Computed values

| Compound | System | Theory | Sn 5s share of the extra electron's orbital in the relaxed anion [%] | Cl 3p share of the extra electron's orbital in the relaxed anion [%] | Sn 5p share of the extra electron's orbital in the relaxed anion [%] | O 2p share of the extra electron's orbital in the relaxed anion [%] | Root-mean-square radius of the extra electron's orbital in the relaxed anion [Å] |
|---|---|---|---|---|---|---|---|
| gaseous SnCl2(OMe) | name: dichloro(methoxo)tin | ωB97M-V//ωB97X-D3(BJ) | 31 | 30 | 27 | 7 | 2.1 |